DFT results

With GFN1-xTB (tight binding), we obtain for ordered Al0.875Ga0.125P0.25As0.75 (Pmm2) a Debye temperature Θ_D from the average sound velocity of 345.7 K.